raspite (PbWO4) (P21/c) | r²SCAN | effective mass mn* for electrons 8° away from the c axis: 1.7 mₑ | electron effective mass along the b axis: 5.6 mₑ | electron effective mass at 8° from the normal to the bc plane: 13 mₑ